Computed values

At the harmonic transition-state theory on optB88-vdW//rev-vdW-DF2 level, the reaction HCHO* → CH2* + O* on Ru(0001) precovered with 1.3 dmbd per nm² (1.59 nm² cell, dmbd: 2,3-dimethylbutadiene) (remark: the same calculation in rev-vdW-DF2 missed its lab check on clean surfaces' barriers; any barrier to entering the layer is left out) shows a base-10 logarithm of the reaction probability per incident gas molecule at 300 °C, if not blocked by the layer of 0.0.

At the rev-vdW-DF2//r2SCAN+rVV10 level, a neutral C atom on Sb's site in clean InSb(110) (1.80 nm² cell) (remark: r2SCAN+rVV10 missed its lab check) shows a ΔE_seg(L6→L1, the top layer), negative for favourable segregation of 0.54 eV, an E_seg (layer 6 → layer 2), negative if favorable of -0.07 eV, an E_seg (layer 6 → layer 3), negative if favorable of 0.12 eV and a layer-6-to-layer-4 segregation energy, negative values favour segregation of -0.03 eV.

According to r2SCAN molecular dynamics, a recoil event initiated on the silicon sublattice of Si2N2O (sinoite structure, c < b < a, PKA bonded to 3 N and 1 O, 200-atom cell, 0 K, recoil along [-0.25 0.69 1], 46° from the nearest bond direction, impact parameter 0.5 Å to the O atom 3.3 Å ahead, single trajectory at E_PKA = 46.9 eV) has a closest approach between any oxygen atom and any silicon atom in the cell of 1.22 Å and a shortest Si-Si interatomic distance in the supercell during the trajectory of 1.75 Å.

At the r2SCAN on HSE06 geometries level, substitutional Y on the Si site in β-Si3N4 in P63/m (charge -2, spin 1/2, about Cs symmetry, nucleus: Si with 4 N at 1.72 to 1.73 Å, 7.54 Å from the atom with the most spin) (remark: this charge is never the stable one) shows an atomic spin population (Voronoi partitioning) of 0.004 electrons.

At the rev-vdW-DF2 level, the reaction SiH3CH3* → SiH2CH3* + H* on Ni/Si-terminated NiSi(111) precovered with 1.9 (Cp) per nm² (1.54 nm² cell) (remark: this method missed its lab check on clean surfaces' barriers; any barrier to entering the layer is left out) shows an ETS − E(gas-phase reactant) of -0.14 eV.

According to rev-vdW-DF2, the band of the C-H stretch of CH bonded to two C and Hf (8 modes per cell) at the reacting site after the step O-H* + Hf(MeCp)2Me(OMe) → O-Hf(MeCp)2Me* + MeOH on α-cristobalite SiO2(101) with a single-silanol density of 4.9 nm⁻² (supercell cross-section 1.6 nm²) (remark: the product may have lower forms) has an average bond length for the stretching mode of 1.089 Å.

At the ωB97M-V/C-PCM//B3LYP-D4 level, the aqueous cleavage of the Si-O bond of Si(OH)F2-OH by HF2⁻ (3 further explicit waters, etchant at 1 mol/L, associative path) (remark: this method missed its lab check) shows a G(TS3, Si-O breaking) − ΣG(isolated reactants) at 25 °C of 20.4 kJ mol⁻¹ and a ΔG(separated reactants → product complex) at 25 °C of -24.2 kJ mol⁻¹.

At the HSE06 on r2SCAN+rVV10 geometries level, a freestanding (101)-oriented ZrO2 thin film 8 cation layers thick, cut from the ferroelectric orthorhombic Pca2_1 phase (polar axis: c, adsorbate: O as peroxide, atoms added per face per cell: 1, cell area: 37 Å²) (remark: not checked against measurements; it may have no barrier to the lower form; only metastable) shows a vacuum level of the positively polarized surface relative to the negatively polarized surface of -3.09 eV.

According to rev-vdW-DF2, the reaction Ti(N(CH3)2)3(Cp)* → Ti(CH3NCH2)(N(CH3)2)2(Cp)* + H* on Si-terminated C54-TiSi2(111) precovered with 3.3 N(CH3)2 per nm² (cell cross-section 1.82 nm^2) (remark: this method missed its lab check on clean surfaces' barriers; the surface itself rearranges) has a transition-state energy relative to the adsorbed reactant of 1.43 eV and an ETS − E(gas-phase reactant) of 0.74 eV.

According to r2SCAN+rVV10, the reaction Si-CH3 + HBr → Si-Br + CH4 of one molecule with one Si-CH3 bond in porous organosilicate glass (SiCOH) with two methyl groups to three Si (modelled as Si27C18O45H54) (at one 1.84 Å bond picked as typical, with the attacked Si bonded to 3 O and 1 C, and the leaving C to 3 H and 1 Si at angles of 110°, 111° and 111° to the bond) (remark: this method missed its lab check on reaction energies; the glass is a bond-switching model) has a ΔEr (free gas + empty glass → reacted glass + free gaseous byproduct, < 0 if favorable) of -0.97 eV.

According to B3LYP-D4/C-PCM, the third transition state for Si–N bond cleavage by aqueous HF in the silicon nitride cluster model SiF3-NHSiH3 (1 further explicit water, etchant at 1 mol/L, associative path; at this point: Si-O forms) has an interatomic distance r(Si-N) for the bond to the departing group of 1.925 Å, an unsigned wavenumber of the imaginary mode of 78 cm⁻¹, a Si···O distance for the bond being formed of 3.009 Å and an entering group–reaction centre–leaving group angle of 67 deg.

According to r²SCAN, the O interstitial in VSi2 in P6222 (O at its preferred site, with 2 Si and 2 V in its coordination shell) (remark: rough, from a coarse k-mesh) has a relaxation volume ΔV_rel of 11.4 Å^3.

At the PBEsol at r2SCAN's lattice level, substitutional Si on the Hf site neighboring a native O interstitial in polar orthorhombic HfO2 in Pca21 (charge 0, C1 symmetry, local vibrational mode: the only one, mainly a stretch of O-O) (remark: its lab check passed, but had no case like this; the structure may be metastable in r2SCAN) shows an ω_harm of 1004 cm⁻¹.

At the r2SCAN ΔSCF level, substitutional Ir on the In site in ZB InP (charge +2, atom: In with 4 P at 2.54 to 2.66 Å, 4.1 Å from the defect) (remark: such values missed their lab check, which had only other elements; one k-point can split like atoms by about 0.3 eV) shows an In 3d core-level shift relative to the perfect crystal of 0.40 eV, an initial-state term of ΔEB(In 3d) (defective minus perfect crystal) of 0.48 eV and a core-hole screening component of the indium 3d XPS chemical shift vs. the defect-free crystal of -0.08 eV.

According to PBEsol on HSE06 geometries, substitutional Ti on the Ga site in zinc-blende GaAs in F-43m (charge 0, spin 1/2, about D2d symmetry, nucleus: Ga with 4 As at 2.45 to 2.46 Å, 4.04 Å from the atom with the most spin, mean of 8 alike) (remark: a mean over unlike nuclei or directions; another electronic state than HSE06's) has an atomic spin population (Voronoi partitioning) of 0.005 electrons.

According to rev-vdW-DF2, OH2 on S's site in free-standing monolayer 2H-MoS2 (remark: the same atoms are lower as another defect; a lower bound, as the guest's own compounds aren't counted; not checked against measurements) has an E_form (neutral), Mo-rich, O from O2(g) and H from H2(g) of -0.89 eV and an E_form (neutral), S-rich, O from O2(g) and H from H2(g) of 0.45 eV.

According to DD-PBE0 on HSE06 geometries, N on O's site next to N on O's site in HfZrO4 in Pc (polar orthorhombic phase, Hf and Zr in alternate (001) planes, charge +3, spin 1/2, on the O site with 2 Hf and 1 Zr at a mean 2.11 Å and the O site with 2 Hf and 2 Zr at a mean 2.19 Å, about C1 symmetry, nucleus: Hf with 6 O at 1.96 to 2.35 Å and 2 N at 2.21 to 2.70 Å, 2.7 Å from the atom with the most spin) (remark: the isotropic part lacks core polarization) has a Hf-177 isotropic HFCC of 67.5 MHz and a ¹⁷⁷Hf dipolar HFC A_dip (A∥ = A_iso + 2A_dip) of 6.76 MHz.

According to r²SCAN, a Ga atom (bonded to 4 O; 3.90 Å from the defect) at interstitial H (charge -1; as H on metal; nearest metals In at 1.8 Å, In at 2.1 Å, In at 3.1 Å, Ga at 3.3 Å and Ga at 3.3 Å) in amorphous In-Ga oxide (In:Ga = 1:1) (remark: such values missed their lab check; a learned potential made the glass; usually not the lowest form at this charge; includes a lasting rearrangement of the glass) has a ⁷¹Ga quadrupole coupling C_Q (eQV_zz/h) of 16.3 MHz and a η (EFG) of 0.44.

At the r2SCAN with a full core hole level, the O atom (of those within 4 Å) whose 1s level changes most at an O vacancy (charge 0) in amorphous phase of In-Ga-Zn-O with 1:3:6 cation stoichiometry (remark: such values missed their lab check; a learned potential made the glass; some sites may ionize in a larger cell; some sites include a lasting rearrangement of the glass) shows a mean shift of the O K-edge absorption onset relative to the same atom in the defect-free structure (33 sites) of -0.29 eV, a shift of the O K-edge absorption threshold with respect to the same atom in the absence of the defect, minimum across 33 sites of -0.85 eV, a shift in the O K-edge onset energy relative to the same atom in the defect-free structure, highest value among 33 sites of 0.29 eV, a standard deviation (1σ) of the O K-edge absorption onset shift over 33 sites of 0.27 eV and a mean change in the oxygen K-edge X-ray absorption onset energy of the same atom on introducing the defect (3 sites coordinated to 1 Ga and 2 Zn) of -0.27 eV.

According to RPBE, substitution of Si by Sb at the coincidence interface formed by the Si-terminated (111) surface of NiSi2 and the Ta-terminated (0001) surface of WC-type TaN (area per solute 0.88 nm², supercell with 7:12 surface cells, rotation angle 10.9°, in-plane strains in TaN of -1% and -1%) (remark: the same calculation in r2SCAN missed its lab check; an idealized interface, with no sites tried inside the TaN; the conductor would break within itself first) has a Rice-Wang embrittlement energy per solute atom, signed negative for embrittlers and positive for cohesion enhancers, solute ending up on the NiSi2 fracture surface of -1.24 eV.

According to transition-state theory with Eckart tunneling on PW6B95-D3(BJ)//ωB97X-D3(BJ), the bimolecular gas-phase exchange BBr3 + SiH2I2 → BBr2I + SiH2BrI (remark: not checked against measurements) has a log10 of the high-pressure-limit rate constant (cm³ molecule⁻¹ s⁻¹) at 100 °C of -29.9, a log10 of the high-pressure-limit rate constant (cm³ molecule⁻¹ s⁻¹) at 200 °C of -26.8, a log10 of the high-pressure-limit rate constant (cm³ molecule⁻¹ s⁻¹) at 300 °C of -24.8 and a log10 of the high-pressure-limit rate constant (cm³ molecule⁻¹ s⁻¹) at 400 °C of -23.3.

At the HSE06 level, aluminum on the silicon site near the interface of Si3N4 on polar-face Al0.25Ga0.75N (2.6 Å inside a-Si3N4, from interface 1, the metal face (0001) of Al0.25Ga0.75N against Si3N4, at a 4-fold N-coordinated site) (remark: one site in one model; the defect moves or rebonds away from this site; this method missed its lab check) shows an a_iso (14N, atom with the most spin, q = +2) of 29.4 MHz.

At the PBEsol on rescaled r2SCAN geometries level, an excess carbon atom in a-TiSi (one supercell, lowest-energy site, neighbors Ti 2.06, Ti 2.10, Ti 2.13, Ti 2.19, Ti 2.19, Ti 2.21 Å, no zero-point energy) (remark: not checked against measurements; a site's energy may be too low, if the glass itself settled; a most stable site has a host atom moved to another place, and a lower one may have been missed; a learned potential made the glass) shows an Es at the most stable site per atom (diamond reference) of -0.70 eV.

At the r²SCAN level, an O atom (bonded to 3 In and 1 Zn; 2.79 Å from the defect) at an O vacancy (charge +2; the missing O was bonded to 4 In; nearest metals In at 2.1 Å, In at 2.3 Å, In at 2.5 Å, In at 2.6 Å and In at 3.3 Å) in amorphous In-Zn oxide (In:Zn = 2:1) (remark: such values missed their lab check; a learned potential made the glass) shows a ¹⁷O quadrupolar coupling constant C_Q of 2.95 MHz and a η (EFG) of 0.14.